HSE06 run on Y3ScGeBiS2 in Pm, no. 6 (remark: without LO-TO splitting) finished: top zone-centre optical mode = 279 cm^-1